Calculated properties

formula & symmetry & system & method & result \\
\hline
cubic NiTa$_{7}$ & Im-3m & - & BEEF-vdW & volume 17.5 Å³ per atom \\
tetragonal Pd$_{3}$Y$_{2}$Zn & P4/mmm & in the MgY$_{2}$Pd$_{3}$ lattice & r2SCAN & mean distance to the nearest neighbour 2.899 Å; mean distance from the Zn site to its 8 nearest neighbours 2.781 Å \\